First-principles data

| crystal | space group | case | functional | formation enthalpy [eV] |
|---|---|---|---|---|
| YMnSi | Pnma | neutral V$_{\mathrm{Mn}}$ center, 24-atom cell, chemical potentials of the pure elements | GGA-PBEsol | 1.03 |